Simulation summary

| Formula | Space group | Case | Method | Energy of substitution [eV] |
|---|---|---|---|---|
| Ru2AlSi | P4/mmm, tetragonal | Ru-site Cu, 1 in 16 | PET-MAD-S 1.6 (machine-learned potential) | 0.8 |
| Zr4GaC2 | Cmcm, orthorhombic | Zr-site Ta (4-fold site), 1 in 24 | r2SCAN | 1.1 |